{"compound": "MnFe₅", "space_group": "C2/m, no. 12", "system": "(1 0 0) face, 13.6 Å film", "method": "SevenNet-0 (machine-learned potential)", "surface energy [J/m2]": 1.70}
{"compound": "bismuth orthovanadate", "space_group": "P4/nbm, no. 125", "system": "(1 0 0) face, 8.4 Å film", "method": "PBEsol", "surface energy [J/m2]": 0.29}
{"compound": "body-centered cubic molybdenum", "system": "(1 1 1) face, 6.3 Å film", "expt.": "Mo (Im-3m): mean surface energy 1.96 J/m² (solid-vapor, at the melting point)", "method": "MACE-MPA-0 (machine-learned potential)", "surface energy [J/m2]": 3.24}
{"compound": "BeAlB", "space_group": "F4̄3m, no. 216", "system": "(1 1 0) face, 7.0 Å film", "method": "PBEsol", "surface energy [J/m2]": 1.93}
{"compound": "Mn3Ir", "space_group": "P63/mmc", "system": "(0001) surface, 7.9 Å film", "method": "PBE", "remark": "doubtful: it includes the strain energy of another functional's geometry", "surface energy [J/m2]": 2.86}
{"compound": "Ru₂Ir", "space_group": "Immm, no. 71", "system": "(1 0 0) face, 5.4 Å film", "method": "r2SCAN", "surface energy [J/m2]": 3.11}
{"compound": "PbSnSe2", "space_group": "P4/nmm", "system": "(100) surface, 6.5 Å film", "method": "LDA", "remark": "doubtful: it includes the strain energy of another functional's geometry", "surface energy [J/m2]": 0.51}
{"compound": "Au", "space_group": "I4/mmm", "system": "(100) surface, 11.9 Å film", "expt.": "Au (Fm-3m): mean surface energy 1.41 J/m² (near melting point)", "method": "EAM (force field)", "surface energy [J/m2]": 1.50}
{"compound": "RbScO₂", "space_group": "R3̄m, no. 166", "system": "(112̄0) face, 4.8 Å film", "method": "PET-MAD-S 1.6 (machine-learned potential)", "surface energy [J/m2]": 1.11}
{"compound": "ordered Mg₀.₅Zn₀.₅Te", "space_group": "P3m1, no. 156", "system": "(112̄0) face, 4.4 Å film", "method": "WC", "remark": "doubtful: it includes the strain energy of another functional's geometry", "surface energy [J/m2]": 0.32}
{"compound": "orthorhombic nickel monosilicide", "space_group": "Pnma, no. 62", "system": "(0 0 1) face, 5.6 Å film", "method": "PBE", "surface energy [J/m2]": 1.84}
{"compound": "MnP-type iridium monosilicide", "system": "(0 0 1) face, 6.3 Å film", "method": "PET-MAD-S 1.6 (machine-learned potential)", "surface energy [J/m2]": 2.16}
{"compound": "Mg2Pb", "space_group": "Fm-3m", "system": "(111) surface, 12.0 Å film", "method": "MACE-MPA-0 (machine-learned potential)", "surface energy [J/m2]": 0.42}
{"compound": "yttrium orthoscandate", "space_group": "P2₁/m, no. 11", "system": "(0 1 0) face, 7.5 Å film", "method": "PET-OMat-S (machine-learned potential)", "surface energy [J/m2]": 1.05}
{"compound": "InGa₂As₃", "space_group": "Cmc2₁, no. 36", "system": "(1 1 0) face, 4.0 Å film", "method": "PBE", "remark": "doubtful: it includes the strain energy of another functional's geometry", "surface energy [J/m2]": 0.37}
{"compound": "cadmium(II) selenide", "space_group": "P6₃/mmc, no. 194", "system": "(112̄0) face, 10.2 Å film", "method": "r2SCAN", "surface energy [J/m2]": 0.41}